1. Ba3Pt7Cu2 [R-3m]: r2SCAN 5p orbital population per Ba atom (occupied states) 6.0, occupied Ba 5p band center relative to the Fermi level -13.28 eV, 5d orbital population per Pt atom (occupied states) 9.2, occupied Pt 5d band center relative to the Fermi level -2.92 eV, 3d orbital population per Cu atom (occupied states) 9.8, occupied Cu 3d band center relative to the Fermi level -2.48 eV
2. GeSiON2 [P21]: r2SCAN 2p orbital population per O atom (occupied states) 5.1, centroid of the occupied O 2p PDOS (E_VBM = 0) -3.27 eV, 2p orbital population per N atom (occupied states) 4.5, centroid of the occupied N 2p PDOS (E_VBM = 0) -3.14 eV
3. PrPdGa [Pnma]: r2SCAN bandwidth of hyperbolic dispersion 0.00 eV, mean imaginary part of the interband dielectric function from 800 to 2500 nm 50
4. Sn4AsSe3 [I4/mmm]: r2SCAN+rVV10 density of states at the Fermi level with spin-orbit coupling 0.34 per eV per atom